{"compound": "LaSc₂H₃At₆", "space_group": "#8", "method": "r²SCAN+D3(BJ)", "remark": "without LO-TO splitting", "highest optical phonon frequency at Γ [cm-1]": 921}
{"compound": "NiAs-type NbS", "system": "uniaxially strained by -1% along [11̄00]", "method": "HISS", "frequency of the lowest Γ-point optical mode (negative values denote imaginary frequencies) [cm-1]": 158.7}